At the r2SCAN+rVV10 level, a free-standing (101) film of 5 cation layers cut from tetragonal (P42/nmc) ZrO2 (indexed on a 3.6 × 3.6 × 5.2 Å cell, with 4 × (O replaced by 2 F) on each face per 45 Å² cell) (remark: not checked against measurements; it may have no barrier to the lower form; only metastable) shows a change from the bulk in the spacing between cation layers 1 and 2 (counted from the surface, mean of both faces) of 4.8 % and a change from the bulk in the spacing between cation layers 2 and 3 (counted from the surface, mean of both faces) of 0.9 %.
According to r2SCAN+rVV10, a slab model of the orthorhombic Pca21 Hf₀.₅Zr₀.₅O₂ (101) surface (free-standing, 8 cation layers) (polarization along the c axis, alternating Hf/Zr layers, coverage of 3 H₂O per 37 Å² on each surface) (remark: not checked against measurements; it may have no barrier to the lower form; only metastable) has a change from the bulk in the spacing between cation layers 1 and 2 (counted from the polarization's positive face) of -9.5 %, a change from the bulk in the spacing between cation layers 2 and 3 (counted from the polarization's positive face) of 2.4 %, a change from the bulk in the spacing between cation layers 3 and 4 (counted from the polarization's positive face) of 0.8 %, a change from the bulk in the spacing between cation layers 4 and 5 (counted from the polarization's positive face) of 0.6 %, a change from the bulk in the spacing between cation layers 5 and 6 (counted from the polarization's positive face) of 1.3 % and a change from the bulk in the spacing between cation layers 6 and 7 (counted from the polarization's positive face) of 0.6 %.
At the r2SCAN+rVV10 level, a substrate-free film of 6 cation layers cut parallel to (100) from crystalline TiO₂ of the α-PbO₂ structure type (Pbcn) (indexed in a 4.5 × 5.5 × 4.9 Å basis, double-sided HF adsorption, 1 per side per 27 Å² cell) (remark: not checked against measurements) shows a change from the bulk in the spacing between cation layers 1 and 2 (counted from the surface, mean of both faces) of 0.2 %, a change from the bulk in the spacing between cation layers 2 and 3 (counted from the surface, mean of both faces) of -0.3 % and a change from the bulk in the spacing between cation layers 3 and 4 (counted from the surface, mean of both faces) of -0.1 %.